Simulation summary

- 4H-SiC(0001), with one OH on each top Si atom, band of the antisymmetric deformation of CH3 bonded to N (mixed with the umbrella of CH3 bonded to N; 12 modes per cell) at the reacting site after the step O-H* + Hf(NMe2)4 → O-Hf(NMe2)3* + HNMe2, 1.0 nm² cell: rev-vdW-DF2 (remark: not checked against measurements; an idealized termination; the product may have lower forms) out-of-plane IR intensity per cell 14 km/mol
- (0001)-oriented wurtzite AlN between shorted (111)-oriented aluminum electrodes, 12 cation layers thick, fcc Al strained to match the film, abrupt interfaces, single domain, layers numbered along the polarization direction: r2SCAN+rVV10 (remark: not checked against measurements; an electrode reconstructed) out-of-plane polar offset Δz(cation–anion) at cation plane 7 0.59 angstrom, out-of-plane polar offset Δz(cation–anion) at cation plane 8 0.59 angstrom, out-of-plane polar offset Δz(cation–anion) at cation plane 9 0.59 angstrom, out-of-plane polar offset Δz(cation–anion) at cation plane 10 0.59 angstrom, out-of-plane polar offset Δz(cation–anion) at cation plane 11 0.59 angstrom, out-of-plane polar offset Δz(cation–anion) at cation plane 12 0.62 angstrom
- amorphous In-Zn-O with In:Zn = 1:5, Zn atom (neighbours O at 1.87, 1.92, 1.99 and 2.43 Å; nearest metal Zn at 2.60 Å; 2.4 Å from the defect) at interstitial H (charge +1; as a hydroxyl; nearest metals Zn at 2.4 Å, Zn at 2.4 Å, Zn at 2.5 Å, In at 2.7 Å and Zn at 2.7 Å): HSE06 ΔSCF on r2SCAN geometries (remark: not checked against measurements; a learned potential made the glass; without the cell's charged background, about 0.2 eV higher per unit of positive charge) Zn 2p core-level shift (CLS) from the mean Zn binding energy in the pristine film 0.38 eV
- amorphous In-Ga-Zn-O (In:Ga:Zn = 1:1:4), 48 Zn atoms, quenched sample no. 5, free of defects: HSE06 on r2SCAN geometries (remark: such values missed their lab check; a learned potential made the glass) avg. ⁶⁷Zn QCC magnitude (C_Q, all sites) 22.9 MHz, ⟨abs(C_Q)⟩ of ⁶⁷Zn over the 39 sites with 4 Zn–O bonds each 22.1 MHz, ⟨abs(C_Q)⟩ of ⁶⁷Zn over the 8 sites with 5 Zn–O bonds each 22.2 MHz
- tetragonal lead(II) titanate, Ba-on-Ti substitution, each chemical potential set to the energy per atom of the pure element: r2SCAN with HSE06 band edges (remark: not converged with the cell's size; not checked against measurements) midgap formation energy 4.74 eV, favoured charge state with the Fermi energy at the middle of the band gap -2 e
- O-vacancy defect close to the Al<sub>2</sub>O<sub>3</sub> (amorphous)/ZnO(11-20) heterointerface, 3.8 Å into the ZnO from interface 1, total charge 0, reaction: the O vacancy + H2 → 2 H on its cations: r2SCAN + harmonic transition-state theory (remark: one path at one site in one model; only H's modes are counted; no tunnelling; not checked against measurements) H/D KIE for the forward step at 125 °C 4.6, H/D KIE for the forward step at 400 °C 2.8, k<sub>H</sub>/k<sub>D</sub> for the reverse reaction at 125 °C 2.1, k<sub>H</sub>/k<sub>D</sub> for the reverse reaction at 400 °C 1.7
- diamond-cubic germanium (Fd-3m), complex formed by In on a lattice site and N on a lattice site, net magnetization 0 μB (q = 0), 1 μB (q = -1): HISS (remark: depends on the cell's size; such values missed their lab check) vertical PL energy, conduction band electron captured by the defect at q = 0 0.10 eV, vertical photoionisation energy for electron release from charge state -1 0.17 eV, vertical transition energy for radiative hole capture, initial charge state -1 0.90 eV, vertical photoionisation energy for hole release from charge state 0 0.96 eV
- fluorinated MgO(111), with 13.1 bridging F per nm², recoil ejection of Mg from the surface, outward kick perpendicular to the surface on the Mg atom (3 Mg-O plus 3 Mg-F surface bonds, 0.96 Å below the top atom), 0.91 nm² supercell at 0 K, one trajectory after 16.58 eV recoil: r2SCAN molecular dynamics E<sub>⊥</sub>(Mg) at t = 4.75 fs 15.46 eV, E<sub>⊥</sub>(Mg) at t = 9.74 fs 14.07 eV, E<sub>⊥</sub>(Mg) at t = 14.03 fs 13.53 eV, E<sub>⊥</sub>(Mg) at t = 19.34 fs 12.14 eV, E<sub>⊥</sub>(Mg) at t = 24.07 fs 10.16 eV, E<sub>⊥</sub>(Mg) at t = 30.46 fs 7.51 eV
- gas-phase formation of SnH<sub>3</sub>(CH<sub>3</sub>) and CH<sub>4</sub> from SnH<sub>2</sub>(CH<sub>3</sub>)<sub>2</sub> and H<sub>2</sub> by protonolysis: PW6B95-D3(BJ)//ωB97X-D3(BJ) ΔH of reaction at 298 K -36.5 kJ mol⁻¹
- TiSi<sub>2</sub>O<sub>6</sub> in the amorphous state, one triplet O2 molecule: transition-state theory on rev-vdW-DF2 on r2SCAN+rVV10 geometries (remark: not checked against measurements; a learned potential made the glass; the search can miss sites where the gas takes an electron or reacts; uncertain by an order of magnitude or more; a real film may be far more permeable) median log10 gas permeability over 5 cells (mol·m⁻¹·s⁻¹·Pa⁻¹, dilute limit, 25 °C) -30.7, median log10 gas permeability over 5 cells (mol·m⁻¹·s⁻¹·Pa⁻¹, dilute limit, 200 °C) -25.0, median log10 gas permeability over 5 cells (mol·m⁻¹·s⁻¹·Pa⁻¹, dilute limit, 400 °C) -22.1, median log10 gas permeability over 5 cells (mol·m⁻¹·s⁻¹·Pa⁻¹, dilute limit, 900 °C) -19.0
- CH<sub>2</sub>CCC adsorbed on the (111) face of NiSi terminated by both nickel and silicon and already bearing 13.0 silicon adatoms per square nanometer, in-plane cell area 1.16 nm²: rev-vdW-DF2 (remark: this method missed its lab check on clean surfaces; the surface itself rearranges; the clean surface was searched harder than the layer) adsorption energy difference from the bare surface (positive if weaker) 1.13 eV
- bare (0001)-oriented β-Si<sub>3</sub>N<sub>4</sub> surface, N atom (in C6H18N3Si; bonded to 2 C and Si, and to Si of the surface; N-C 1.49 Å, N-Si 2.09 Å, N-surface Si 1.80 Å) of reacted SiH(NMe2)3 (split into C6H18N3Si (on N and Si) and H (on N)), θ = 0.67 nm⁻²: r2SCAN+rVV10 (remark: the surface is metastable, as it has a lower form; other products may be lower) Δz above the uppermost heavy atom of the adsorbate-free surface 1.5 angstrom